Calculated properties

uncovered (110) face of tungsten, Hf atom (bonded to 3 N and C, and to 3 W of the surface) of intact adsorbed HfCp(NMe2)3, at a coverage of 0.88/nm² by RPBE ΔSCF on r2SCAN+rVV10 geometries (remark: its lab check passed, but had no case like this; partly dissociated, with a bond stretched by over 18%; its calibration, in a metal, may not carry over; less sure for a transition metal in a compound) -> BE(Hf 4f7/2) relative to the Fermi edge with single-line experimental calibration 14.91 eV
amorphous HfO₂ with a surface OH density of 6.7 nm⁻², surface Hf atom (bonded to 6 O, and to O of the adsorbate; 3.3 Å below the adsorbate-free surface's top heavy atom; one of 2 alike) beside intact adsorbed Ti(OMe)4, at a coverage of 0.84/nm² by r2SCAN ΔSCF on r2SCAN+rVV10 geometries (remark: its lab check passed, but had no case like this; one small patch, and a learned potential made the glass; its calibration, in a metal, may not carry over; a bond of the surface opens; less sure for a transition metal in a compound) -> EB(Hf 4f7/2) (adsorbate-free surface E_vac = 0, calibrated to one experimental line) 20.51 eV
Ru(0001), with a full layer of H in fcc hollows, Hf atom (in C16H41HfN4, which has no bond to the surface; bonded to 4 N) of reacted Hf(NEt2)4 (turned into C16H41HfN4 (with H from the slab, with no bond to the surface)), coverage 0.63 per nm² by RPBE ΔSCF on r2SCAN+rVV10 geometries (remark: its lab check passed, but had no case like this; its calibration, in a metal, may not carry over; other products may be lower; a charge-transfer final state, so the main line may lie higher; less sure for a transition metal in a compound) -> BE(Hf 4f7/2) relative to the Fermi edge with single-line experimental calibration 15.92 eV
hydroxylated anatase TiO₂(001) at a terminal OH coverage of 4.7 nm⁻², Hf atom (bonded to 3 N and 5 C) of intact adsorbed HfCp(NMe2)3, at a coverage of 0.78/nm² by HSE06 ΔSCF on r2SCAN+rVV10 geometries (remark: its lab check passed, but had no case like this; the real surface's full reconstruction is left out; its calibration, in a metal, may not carry over; at best metastable, as a reacted form is lower; less sure for a transition metal in a compound) -> EB(Hf 4f7/2) (adsorbate-free surface E_vac = 0, calibrated to one experimental line) 21.13 eV
Mo(110) with one threefold-site O atom per two top-layer Mo atoms (2×1 periodicity), Hf atom (in C12H30HfN3; bonded to 3 N, and to 2 O of the surface) of reacted Hf(NEt2)4 (split into C12H30HfN3 (on O) and C4H10N (on Mo)), at a coverage of 0.55/nm² by RPBE ΔSCF on r2SCAN+rVV10 geometries (remark: its lab check passed, but had no case like this; its calibration, in a metal, may not carry over; other products may be lower; less sure for a transition metal in a compound) -> BE(Hf 4f7/2) relative to the Fermi edge with single-line experimental calibration 15.57 eV
hydroxylated monoclinic ZrO₂(-111) surface (4.5 bridging OH/nm²), Hf atom (bonded to 6 C and 2 Cl, and to 2 O of the surface) of intact adsorbed HfCp2Cl2, at a coverage of 0.75/nm² by PBEsol ΔSCF on r2SCAN+rVV10 geometries (remark: its lab check passed, but had no case like this; partly dissociated, with a bond stretched by over 18%; its calibration, in a metal, may not carry over; at best metastable, as a reacted form is lower; a bond of the surface opens; less sure for a transition metal in a compound) -> EB(Hf 4f7/2) (adsorbate-free surface E_vac = 0, calibrated to one experimental line) 20.93 eV
OH/H-terminated GaN(10-10) (one OH on each top-layer Ga, one H on each top-layer N), Hf atom (in C8H25HfN4; bonded to 4 N, and to 2 O of the surface) of reacted Hf(NMe2)4 (split into C6H18HfN3 (on O) and C2H7N (with H from the slab, with no bond to the surface)), at a coverage of 1.01/nm² by HSE06 ΔSCF on r2SCAN+rVV10 geometries (remark: its lab check passed, but had no case like this; its calibration, in a metal, may not carry over; other products may be lower; less sure for a transition metal in a compound) -> EB(Hf 4f7/2) (adsorbate-free surface E_vac = 0, calibrated to one experimental line) 19.77 eV
hydroxylated α-Al2O3(0001), with 15.3 bridging OH per nm², Hf atom (in a molecule with no bond to the surface; bonded to O and 11 C) of intact adsorbed Hf(MeCp)2Me(OMe), coverage 0.73 per nm² by HSE06 ΔSCF on r2SCAN+rVV10 geometries (remark: its lab check passed, but had no case like this; its calibration, in a metal, may not carry over; less sure for a transition metal in a compound) -> EB(Hf 4f7/2) (adsorbate-free surface E_vac = 0, calibrated to one experimental line) 20.06 eV